DFT results

formula & case & method & remark & result \\
\hline
α-cristobalite SiO2(101) with 4.9 single silanols per nm² & etch step (*O)SiCl3 + HCl(g) → *OH + SiCl4(g) (HCl breaking the last Si-O back bond; once the site has reacted with 2 HCl), 1.63 nm² cell & rev-vdW-DF2//r²SCAN+rVV10 & r2SCAN+rVV10 missed its lab check on barriers & barrier height ΔE‡ above the adsorbed pre-reaction complex 1.78 eV; E(TS) − E(separated reactants) 1.31 eV; reverse activation barrier with respect to the adsorbed final state 1.25 eV \\
H/Si(100)-(2×1) with one H at each end of every dimer & reaction Si-H* + B(OEt)3 → Si-B(OEt)2* + EtOH (ligand exchange on a hydrogen-ended surface), periodic cell with a 1.18 nm² cross section & RPBE//r²SCAN+rVV10 & not checked against measurements & intrinsic activation energy (adsorbed state to transition state) 2.13 eV; ΔE‡ relative to separated reactants 2.51 eV; reverse activation barrier E_a,r with respect to the adsorbed products 0.66 eV; overall activation energy (maximum energy increase from any state to any later state, including desorption) 2.51 eV \\
a-Si3N4 with 4.3 NH2/nm² and 4.3 NH/nm² & etch step (*N)2(*NH)Si(NH2) + HF(g) → (*N)(*NH)SiF(NH2) + *NH (HF breaking the Si-N back bond (to *N), with a neighbouring group of the surface as the proton's relay), surface Si with pre-reaction bonds to N of 1.71, 1.71, 1.81 and 1.85 Å, of which the 1.85 Å one breaks, lateral cell area 1.16 nm² & r²SCAN+rVV10 & this method missed its lab check on barriers; a higher saddle may lie on the way; its edge-sharing tetrahedra may be unusually reactive; one patch of a glass that a learned potential made; one site of one small amorphous model; the saddle covers only a later part of the step; the surface is metastable, as it has a lower form & activation barrier from an intermediate 1.01 eV; E(TS) − E(separated reactants) -0.02 eV \\
(2×1)-reconstructed Ge(100) surface with each dimer atom capped by a single H & etch step (*Ge)2(*GeH)GeH + HF(g) + H2O(g) → (*Ge)2GeHF + *GeH2 + H2O(g) (HF breaking the Ge-Ge dimer bond, with H2O as the proton's relay), periodic slab with a lateral area of 1.28 nm² & r²SCAN+rVV10 & this method missed its lab check on barriers & barrier height ΔE‡ above the adsorbed pre-reaction complex 1.55 eV \\
amorphous Al3O3N & reaction Al-N + H2 → Al-H + H-N of one molecule with one Al-N bond, at the bond with the lowest transition state found & r²SCAN on r²SCAN+rVV10 geometries & barely checked against measurements; a learned potential made the glass; probably about 0.2 eV too low, to judge by coupled cluster on molecules; the search is unsure in glasses with a metal & E_a (from the molecule's lowest state next to the bond) 0.56 eV \\
hydroxylated wz-ZnO(0001) with 5.6 bridging OH per nm² & reaction O-H* + SiH(NMe2)3 → O-SiH(NMe2)2* + HNMe2 (first ligand exchange), 1.08 nm² slab cell & rev-vdW-DF2//r²SCAN+rVV10 & r2SCAN+rVV10 missed its lab check on barriers; a higher saddle may lie on the way; a more strongly bound state lies off this path; the polar slab has an unscreened field & ΔE‡ (largest minimum-to-saddle-point energy rise) 0.53 eV \\
hydroxylated α-Al2O3 (0001) with a bridging OH density of 15.3 nm⁻² & reaction O-H* + (O)2TaCl3* → (O)3TaCl2* + HCl (later ligand exchange; following O-H* + TaCl5 → O-TaCl4* + HCl and then O-H* + O-TaCl4* → (O)2TaCl3* + HCl; the grafted Ta is bonded to two O and one OH of the surface), periodic cell with a 1.37 nm² cross section & rev-vdW-DF2//r²SCAN+rVV10 & r2SCAN+rVV10 missed its lab check on barriers & activation energy 0.91 eV; reverse barrier from an intermediate 0.12 eV; overall activation energy (maximum energy increase from any state to any later state, including desorption) 1.40 eV \\
GaP (001) 2x2 with H surface termination & reaction Si2H6(g) + H* → SiH3* + SiH4(g) (exchange with a surface group; the molecule's Si atom bonds to the surface group's H atom, and the rest of the molecule stays on the surface) at a surface P atom, singly H-terminated dimers, 1.18 nm² in-plane cell & HSE06-D3(BJ)//r²SCAN+rVV10 & not checked against measurements & intrinsic activation energy (adsorbed state to transition state) 1.86 eV; ΔE‡ relative to separated reactants 1.19 eV; reverse activation barrier E_a,r with respect to the adsorbed products 1.27 eV; overall activation energy (maximum energy increase from any state to any later state, including desorption) 1.86 eV \\